Calculated properties

Compound  Symmetry  Case  Method  Work function [eV]
tetragonal MnFe2CoPt2  P4mm  (110) face, 5.6 Å thick  rMS-RPBEl  4.62